Q: What does DFT (PBEsol) give for HfZr3O8 [P1, triclinic]?
A: The ε∞ (isotropic average) is 5.426 and the n_avg (long-wavelength limit, mean over directions) is 2.329.

Q: What does r2SCAN+D3(BJ) give for Ti2SnPtSe8 [P2/m, monoclinic]?
A: The crystallographic density Dx is 6.274 g/cm3, the average nearest-neighbour interatomic distance is 2.564 angstrom, the lattice parameter a is 6.384 angstrom, the b is 3.661 angstrom, the unit cell dimension c is 11.79 angstrom and the angle between the a and c axes of the conventional cell is 90.39 degrees.

Task: estimate the DFT (PBEsol) result for BaZnCd [C2/m] (on the lattice of BaZnIn).
Answer: λ 0.560 and average distance an electron travels between collisions at room temperature 4.099 nm

Task: estimate the DFT (PBEsol) result for TaIr [P4/mmm, tetragonal] (+0.5% uniaxial strain parallel to [100]).
Answer: near-Fermi-level density of states (DOS, window half-width ≈ 0.2 eV) 0.725 states/eV per atom, mean magnitude of the group velocity on the Fermi surface 6.445 10⁵ m/s, elastic strain energy 0.482 meV atom⁻¹ and tension-positive uniaxial stress 1.896 GPa